Computed values

At the r2SCAN+rVV10 level, free-standing wz-ZnO(0001) (bulk space group P6_3mc, thickness of 6 cation layers) (clean surface) (remark: not checked against measurements; the relaxation didn't fully converge; it may have no barrier to the lower form; only metastable) shows a mean bond length in cation plane 1 from the P+ surface of 1.879 Å, a mean bond length in cation plane 2 from the P+ surface of 1.922 Å, a mean bond length in cation plane 3 from the P+ surface of 1.925 Å, a mean bond length in cation plane 4 from the P+ surface of 1.927 Å, a mean bond length in cation plane 5 from the P+ surface of 1.925 Å and a mean bond length in cation plane 6 from the P+ surface of 1.904 Å.
According to r2SCAN+rVV10, a free-standing (111) slab of polar orthorhombic (Pca21) Hf0.5Zr0.5O2 with 10 cation layers (polarization along the c axis, alternating Hf/Zr layers, OH⁻ added to the positive side and H⁺ to the negative side, 1 of each per 45 Å² surface cell) (remark: not checked against measurements) has a mean bond length in cation plane 1 from the P+ surface of 2.140 Å, a mean bond length in cation plane 2 from the P+ surface of 2.139 Å, a mean bond length in cation plane 3 from the P+ surface of 2.140 Å, a mean bond length in cation plane 4 from the P+ surface of 2.140 Å, a mean bond length in cation plane 5 from the P+ surface of 2.140 Å and a mean bond length in cation plane 6 from the P+ surface of 2.140 Å.
At the r2SCAN+rVV10 level, a free-standing (111) slab of polar orthorhombic (Pca21) ZrO2 with 6 cation layers (polar c axis, OH⁻ groups added to the positive face and H⁺ ions to the negative face, 1 of each per 46 Å² surface cell) (remark: not checked against measurements) shows a mean bond length in cation plane 1 from the P+ surface of 2.149 Å, a mean bond length in cation plane 2 from the P+ surface of 2.148 Å, a mean bond length in cation plane 3 from the P+ surface of 2.149 Å, a mean bond length in cation plane 4 from the P+ surface of 2.147 Å, a mean bond length in cation plane 5 from the P+ surface of 2.147 Å and a mean bond length in cation plane 6 from the P+ surface of 2.124 Å.